First-principles data

crystal & case & method & shortest C_ads–Pt_surf bond distance [Å] \\
\hline
acetylacetone in its enol form on bare Pt(111) & coverage 0.94 per nm², intact & vdW-DF2 & 2.26 \\